DFT results

| Formula | Symmetry | Functional | Remark | Formation energy [eV atom⁻¹] |
|---|---|---|---|---|
| Ru2Pt2GeSi3 | Pm | WC | doubtful: it includes the strain energy of another functional's geometry | -0.62 |
| Hf3Cr3C4 | P3m1 | DFT-PBEsol | - | -0.36 |